DFT results

Ag$_3$Hg$_2$In$_3$Te$_8$ (P$\bar{4}$, #81), C interstitial by the study of a defect (r2SCAN+rVV10, against HSE06's band edges) → defect formation energy E$_f$ (E$_F$ at midgap, most favorable chemical potentials) 5.07 eV, midgap interstitial formation energy E$_{form}$ relative to the elemental phase 5.07 eV
Ca$_2$Ge$_7$O$_{16}$ (P$\bar{4}$b2, #117), Zn-on-Ge substitution by the study of a defect (r2SCAN, against HSE06's band edges, with one trapped carrier's self-interaction removed) → defect formation energy E$_f$ (E$_F$ at midgap, most favorable chemical potentials) 2.73 eV
Ba$_4$Ti$_3$O$_{10}$ (Fmm2, #42), O self-interstitial by the study of a defect (r2SCAN, against HSE06's band edges) → defect formation energy E$_f$ (E$_F$ at midgap, most favorable chemical potentials) 2.01 eV, midgap interstitial formation energy E$_{form}$ relative to the elemental phase 0.91 eV
BeGeN$_2$ (Pna2$_1$, #33), Li interstitial by the study of a defect (r2SCAN, against HSE06's band edges) → defect formation energy E$_f$ (E$_F$ at midgap, most favorable chemical potentials) 2.01 eV, midgap interstitial formation energy E$_{form}$ relative to the elemental phase 1.31 eV
Mg$_3$BN$_3$ (magnesium boron nitride) (P4/mmm, #123), Na-on-Mg substitution by the study of a defect (r2SCAN, against HSE06's band edges, with one trapped carrier's self-interaction removed) → defect formation energy E$_f$ (E$_F$ at midgap, most favorable chemical potentials) 0.54 eV, mid-gap defect formation energy minimised over sites and allowed chemical potentials 0.54 eV
NaB$_3$ (P4/mbm, #127), Rh-on-Na substitution by the study of a defect (r2SCAN, against HSE06's band edges) → defect formation energy E$_f$ (E$_F$ at midgap, most favorable chemical potentials) 2.24 eV, mid-gap defect formation energy minimised over sites and allowed chemical potentials 2.24 eV
Y3Ga5O12 (Ia-3d), interstitial Al by the study of a defect (r2SCAN, against HSE06's band edges, with one trapped carrier's self-interaction removed) → defect formation energy E$_f$ (E$_F$ at midgap, most favorable chemical potentials) 1.90 eV, midgap interstitial formation energy E$_{form}$ relative to the elemental phase -1.20 eV
Sn3GeO5 (P21), Fe on Ge's site by the study of a defect (r2SCAN, against HSE06's band edges) → defect formation energy E$_f$ (E$_F$ at midgap, most favorable chemical potentials) 0.09 eV